DFT results

Si-I, B_Si–In_Si, charge -1, spin 1/2, about C3v symmetry, nucleus: In with 1 B at 2.46 Å and 3 Si at 2.56 Å, part of the defect, 2.46 Å from the atom with the most spin by PBEsol on HSE06 geometries → atomic spin population (Voronoi partitioning) 0.076 electrons